{"compound": "3C-SiC", "space_group": "F-43m", "system": "Mg on C's site, charge +4, Mg relaxed off the site, like an interstitial beside a vacancy, no free-carrier scattering, 1e20 defects/cm³, 300 K, relaxation-time approximation", "method": "PBEsol (partly with r2SCAN force constants) + T-matrix and Boltzmann transport", "remark": "the same calculation in r2SCAN missed its lab check on dopants that give free carriers; the defect's scattering is probably a little low; may not be converged in the phonon mesh; from a small supercell, whose images affect the defect strongly", "phonon frequency at 50% cumulative lattice thermal conductivity [THz]": 1.8, "mean free path below which phonons carry 50% of the heat [nm]": 2200}